DFT results

crystal; system; method; remark; nuclear quadrupole coupling constant C_Q of ¹⁷O [MHz]
melt-quenched amorphous InGaZnO₄ (quench rate 3 K/ps); "O atom (bonded to 1 In, 1 Ga and 2 Zn; 3.78 Å from the defect) at interstitial H (charge -1; as a hydroxyl; nearest metals Zn at 2.3 Å, Zn at 2.6 Å, Zn at 2.6 Å, In at 2.7 Å and Zn at 2.9 Å)"; HSE06 on r²SCAN geometries; "such values missed their lab check; a learned potential made the glass; metals trap two of the electrons, and in HSE06 such forms are almost never as stable as charge +1; includes a lasting rearrangement of the glass"; -3.23